Task: estimate the r²SCAN result for C_O + H near the interface of amorphous SiO2 on amorphous InGaZnO4 (4.0 Å into the a-InGaZnO4 from interface 1) (remark: one site in one model; shallow levels aren't counted; the passivant doesn't stay bonded at the defect; includes a wider rearrangement of the stack).
Answer: q for E_VBM ≤ EF ≤ E_CBM in a-InGaZnO4 7 e